Sn3Zn3Cu6Se4S8 [#8], Cr(Cu) center
functional: r2SCAN, against HSE06's band edges
depth of the donor charge transition level from the CBM: 0.18 eV
depth of the deepest CTL from the closest band edge: 0.18 eV
photon energy ħω_max at the maximum of the defect emission band: 0.64 eV
classical capture barrier: 1.04 eV

SnIn5Sb3Te [#1], F(i) center
functional: r2SCAN+rVV10, against HSE06's band edges
depth of the donor charge transition level from the CBM: 0.11 eV
acceptor transition level relative to the valence band maximum: 0.20 eV
depth of the deepest CTL from the closest band edge: 0.11 eV

BiNbO4 [Pnna], Pt on Bi's site
functional: r2SCAN, against HSE06's band edges
depth of the donor charge transition level from the CBM: 3.08 eV
acceptor transition level relative to the valence band maximum: 2.11 eV
depth of the deepest CTL from the closest band edge: 2.11 eV

GeSe2 [#43], H(i) center
functional: r2SCAN, against HSE06's band edges
remark: relaxed again to a volume 10% larger than its try's
depth of the donor charge transition level from the CBM: 1.04 eV
depth of the deepest CTL from the closest band edge: 1.04 eV
ΔE_form(H_i, q = +1) at the VBM: 0.06 eV

Mg3V2O8 [Cmce], Ge on V's site
functional: r2SCAN, against HSE06's band edges
depth of the donor charge transition level from the CBM: 4.02 eV
photon energy ħω_max at the maximum of the defect emission band: 2.91 eV
classical capture barrier: 3.29 eV

orthorhombic perovskite ZrPbO3 [#55], Mg(i) center
functional: r2SCAN, against HSE06's band edges
depth of the donor charge transition level from the CBM: 0.53 eV
depth of the deepest CTL from the closest band edge: 0.53 eV

orthorhombic Ru2Si3, Na(i) center
functional: a hydrogen-like model (on r2SCAN's band mass)
remark: a hydrogen-like estimate
depth of the donor charge transition level from the CBM: 0.00 eV
depth of the deepest CTL from the closest band edge: 0.00 eV

Ti2Ga2O7 [#14], Sb(Ti) center
functional: r2SCAN, against HSE06's band edges
depth of the donor charge transition level from the CBM: 2.12 eV
acceptor transition level relative to the valence band maximum: 2.91 eV
depth of the deepest CTL from the closest band edge: 2.12 eV

In2C3N6 [#167], Cu(i) center
functional: r2SCAN, against HSE06's band edges
depth of the donor charge transition level from the CBM: 0.06 eV
acceptor transition level relative to the valence band maximum: 3.30 eV
depth of the deepest CTL from the closest band edge: 0.95 eV

CaZnOS [P63mc], N on O's site
functional: r2SCAN, against HSE06's band edges
depth of the donor charge transition level from the CBM: 3.49 eV
depth of the deepest CTL from the closest band edge: 1.85 eV
acceptor transition level relative to the valence band maximum: 1.85 eV
classical capture barrier: 0.93 eV
acceptor-related photoluminescence band maximum ħω_max: 1.54 eV

Ga4HgSb4Te [#160], H(i) center
functional: r2SCAN, against HSE06's band edges
depth of the donor charge transition level from the CBM: 0.10 eV
depth of the deepest CTL from the closest band edge: 0.10 eV
acceptor transition level relative to the valence band maximum: 0.36 eV
ΔE_form(H_i, q = +1) at the VBM: 1.43 eV

CdZn4Te4Se [Imm2], Hf on Cd's site
functional: r2SCAN+rVV10, against HSE06's band edges
depth of the donor charge transition level from the CBM: 0.34 eV
depth of the deepest CTL from the closest band edge: 1.00 eV

NdTm3S6 [P21/m], interstitial Ag
functional: a hydrogen-like model (on r2SCAN's band mass)
remark: a hydrogen-like estimate; 4f levels left out
depth of the donor charge transition level from the CBM: 0.02 eV

ZrHf7O16 [#119], H(i) center
functional: r2SCAN, against HSE06's band edges
depth of the donor charge transition level from the CBM: 2.25 eV
depth of the deepest CTL from the closest band edge: 2.25 eV
acceptor transition level relative to the valence band maximum: 3.97 eV
formation energy of H_i⁺ at the VBM relative to H2 gas: -1.79 eV

SnZrO4 [#65], Sb(Sn) center
functional: r2SCAN, against HSE06's band edges
depth of the donor charge transition level from the CBM: 0.44 eV
depth of the deepest CTL from the closest band edge: 0.44 eV

4H-SiC [#186], Mn(Si) center
functional: r2SCAN, against HSE06's band edges
depth of the donor charge transition level from the CBM: 1.67 eV
acceptor transition level relative to the valence band maximum: 1.94 eV
depth of the deepest CTL from the closest band edge: 1.47 eV

Al3InP4 [#215], Pb(P) center
functional: r2SCAN, against HSE06's band edges
depth of the donor charge transition level from the CBM: 1.69 eV
acceptor transition level relative to the valence band maximum: 1.31 eV
depth of the deepest CTL from the closest band edge: 1.10 eV

W4Sr7O19 [#12], Ta(W) center
functional: r2SCAN, against HSE06's band edges
depth of the donor charge transition level from the CBM: 2.99 eV
acceptor transition level relative to the valence band maximum: 1.21 eV
depth of the deepest CTL from the closest band edge: 1.21 eV

ZnCd3Te4 [#121], Ge(Te) center
functional: r2SCAN+rVV10, against HSE06's band edges
depth of the donor charge transition level from the CBM: 1.44 eV
acceptor transition level relative to the valence band maximum: 0.70 eV
depth of the deepest CTL from the closest band edge: 0.70 eV

Hf2La2O7 pyrochlore, Li(i) center
functional: r2SCAN, against HSE06's band edges
depth of the donor charge transition level from the CBM: 1.06 eV
acceptor transition level relative to the valence band maximum: 4.92 eV
depth of the deepest CTL from the closest band edge: 1.06 eV

SnZr3O8 [#215], Li(i) center
functional: r2SCAN, against HSE06's band edges
depth of the donor charge transition level from the CBM: 0.62 eV
acceptor transition level relative to the valence band maximum: 5.15 eV
depth of the deepest CTL from the closest band edge: 0.62 eV

MgBeSn2P4 [I-4], interstitial Ag
functional: r2SCAN, against HSE06's band edges
depth of the donor charge transition level from the CBM: 0.40 eV
acceptor transition level relative to the valence band maximum: 1.47 eV
depth of the deepest CTL from the closest band edge: 0.40 eV

scheelite-type VErO4, Se(i) center
functional: r2SCAN, against HSE06's band edges
remark: 4f levels left out
depth of the donor charge transition level from the CBM: 1.51 eV
acceptor transition level relative to the valence band maximum: 3.25 eV
depth of the deepest CTL from the closest band edge: 1.89 eV

InS [#58], Zn(In) center
functional: r2SCAN, against HSE06's band edges
depth of the donor charge transition level from the CBM: 1.58 eV
acceptor transition level relative to the valence band maximum: 0.62 eV
depth of the deepest CTL from the closest band edge: 0.62 eV
photon energy ħω_max at the maximum of the defect emission band: 0.83 eV
classical capture barrier: 0.22 eV

AlGa7P8 [#216], V(Ga) center
functional: r2SCAN, against HSE06's band edges
depth of the donor charge transition level from the CBM: 1.35 eV
acceptor transition level relative to the valence band maximum: 0.92 eV
depth of the deepest CTL from the closest band edge: 1.04 eV

HgAg2SiTe2Se2 [#5], Mn(Si) center
functional: r2SCAN+rVV10, against HSE06's band edges
depth of the donor charge transition level from the CBM: 0.79 eV
acceptor transition level relative to the valence band maximum: 0.21 eV
depth of the deepest CTL from the closest band edge: 0.22 eV
photon energy ħω_max at the maximum of the defect emission band: 0.66 eV
classical capture barrier: 1.02 eV

Sn3GeO8 [#71], Sb(Sn) center
functional: a hydrogen-like model (on r2SCAN's band mass)
remark: a hydrogen-like estimate
depth of the donor charge transition level from the CBM: 0.02 eV
depth of the deepest CTL from the closest band edge: 0.02 eV

TiHfO4 [#18], H(i) center
functional: r2SCAN, against HSE06's band edges
depth of the donor charge transition level from the CBM: 0.67 eV
depth of the deepest CTL from the closest band edge: 0.67 eV
formation energy of H_i⁺ at the VBM relative to H2 gas: -2.38 eV

Mg3CdS4 [P-43m], Ru on Mg's site
functional: r2SCAN, against HSE06's band edges
depth of the donor charge transition level from the CBM: 2.02 eV
acceptor transition level relative to the valence band maximum: 3.05 eV
depth of the deepest CTL from the closest band edge: 1.75 eV

Ag2ZnC2O6 [#148], N(O) center
functional: r2SCAN, against HSE06's band edges
depth of the donor charge transition level from the CBM: 2.32 eV
depth of the deepest CTL from the closest band edge: 0.97 eV
depth of the impurity acceptor level above the top of the valence band: 2.16 eV

HgAg2GeTe3S [#8], Ni(Ag) center
functional: r2SCAN+rVV10, against HSE06's band edges
depth of the donor charge transition level from the CBM: 0.41 eV
depth of the deepest CTL from the closest band edge: 0.34 eV
photon energy ħω_max at the maximum of the defect emission band: 0.27 eV
classical capture barrier: 0.13 eV

In4GeS4 [Pa-3], As on S's site
functional: r2SCAN, against HSE06's band edges
depth of the donor charge transition level from the CBM: 0.89 eV
acceptor transition level relative to the valence band maximum: 1.40 eV
depth of the deepest CTL from the closest band edge: 0.89 eV